Computed values

## otherwise H-terminated Si(001)-(2×1), reaction PH2* + H* → PH* + H2(g) (elimination from an adsorbed fragment; the group's H leaves with the other site's H, and its P atom bonds to that site) at neighbouring atoms of two dimers in one row (Si-PH2 and Si-H), 2.36 nm² surface cell
HSE06-D3(BJ)//r²SCAN+rVV10 with a CCSD(T) cluster correction results
remark: not checked against measurements
reaction energy (to the separated products): 1.69 eV
reaction energy (to the adsorbed products, before desorption): 1.62 eV
desorption energy of the gaseous product: 0.07 eV

## amorphous HfO2 with 6.7 OH groups/nm², surface Hf atom (bonded to 6 O, and to C of the adsorbate; 3.3 Å below the adsorbate-free surface's top heavy atom) beside intact adsorbed CO, θ = 0.84 nm⁻²
HSE06 ΔSCF on r²SCAN+rVV10 geometries results
remark: its lab check passed, but had no case like this; one small patch, and a learned potential made the glass; less sure for a transition metal in a compound
core-level Hf 4f7/2 binding-energy shift (relative to the substrate's own line): 0.31 eV

## hcp Ru (32-51) twin boundary
LAK + Landauer transport results
remark: the same calculation in r2SCAN missed its lab check
specific resistance: 0.525 fΩ m²
mean electron reflection probability: 44.0 %
Landauer conductance per area: 0.8388 ×10¹⁵ S/m²

## amorphous In-Ga-O with In:Ga = 1:1, O atom (bonded to 4 In; 2.83 Å from the defect) at interstitial H (charge -1; as a hydroxyl; nearest metals In at 2.4 Å, In at 2.5 Å, Ga at 2.8 Å, In at 2.9 Å and In at 3.0 Å)
r2SCAN results
remark: not checked against measurements; a learned potential made the glass; it may ionize in a larger cell; metals trap two of the electrons, and in HSE06 such forms are almost never as stable as charge +1; includes a lasting rearrangement of the glass; without the cell's charged background, about 0.2 eV higher per unit of positive charge; with the core hole its sign may differ
initial-state O 1s binding-energy shift (relative to its element's mean in the defect-free film): -0.34 eV
initial-state O 1s binding-energy shift (relative to the same atom without the defect): -0.40 eV

## Mo(N(CH3)2)3 adsorbed on Si-terminated hexagonal MoSi2(10-11)
rev-vdW-DF2 results
shortest bond from adsorbate Mo to surface Si: 2.42 Å
shortest bond from adsorbate Mo to surface Mo: 2.93 Å
shortest bond from adsorbate N to surface Si: 1.82 Å
longest Mo-N bond length within the adsorbate: 2.40 Å
longest C-N bond length within the adsorbate: 1.48 Å

## ionizing collision of an electron with a free WFCl4 molecule producing WFCl3 + Cl⁺ + 2e
r²SCAN-D4//ωB97X-D3(BJ) results
remark: not checked against measurements
thermochemical threshold energy at 0 K: 16.30 eV

## single Mo atom adsorbed on Mo(321) with 7.2 preadsorbed C atoms per nm², surface cell area 1.11 nm²
rev-vdW-DF2 results
remark: the surface itself rearranges
shortest bond from adsorbate Mo to surface Mo: 2.60 Å

## 3-atom Ti cluster on TiN(111) terminated by a complete O layer at the positions of the next N layer, not reacted with the substrate
PBEsol results
remark: the same calculation in r2SCAN+rVV10 missed its lab check; its magnetic state differs between methods; an idealized termination
energy of the heaped or upright form less the flat-lying form: 2.41 eV

## α-cristobalite SiO2(101) with 4.9 single silanols per nm², reaction O-Hf(NEt2)3* + H2O + H2O → O-Hf(NEt2)2(OH)* + HNEt2 + H2O (co-reactant's ligand exchange; following O-H* + Hf(NEt2)4 → O-Hf(NEt2)3* + HNEt2; the grafted Hf is bonded to one O and one OH of the surface), 1.63 nm² cell
HSE06-D3(BJ)//r²SCAN+rVV10 results
remark: not checked against measurements
co-adsorption energy of both molecules before reaction (negative if bound): -1.13 eV
reaction energy (from the separated reactants to the separated products, at the best site found): -0.56 eV

## amorphous Ga-Zn oxide (Ga:Zn = 5:1), O atom (neighbours Ga at 1.80 Å (which has 3 O), Ga at 1.91 Å (5 O), Zn at 1.95 Å (5 O); 2.93 Å from the defect) at an O vacancy holding one H (charge 0; as H on metal; the missing O was bonded to 3 Ga; nearest metals Ga at 1.9 Å, Ga at 1.9 Å, Ga at 2.0 Å, Ga at 3.6 Å and Zn at 3.7 Å)
LAK on r²SCAN geometries results
remark: a learned potential made the glass; this form is never the stable one in HSE06
net s spin on the atom (in its PAW sphere): 0.006 electrons
net p spin on the atom (in its PAW sphere): 0.053 electrons

## the reaction H2* → 2 H* on Ir(111) precovered with 2.9 CH2CHCH2 per nm², 1.03 nm² cell
RPBE//rev-vdW-DF2 results
remark: the saddle is mainly another motion than the bond's breaking
activation barrier from the adsorbed reactant: 0.24 eV
reverse activation barrier from the separately adsorbed products: 0.85 eV
energy of the transition state relative to the gas-phase reactant: 0.32 eV

## vacancy V_S in free-standing ML 2H-WS2 (4% tensile biaxial strain)
HSE06 results
remark: not checked against measurements
formation energy when neutral (from α-S): 3.70 eV
formation energy when neutral (W-rich): 2.41 eV
formation energy when neutral (S-rich): 3.70 eV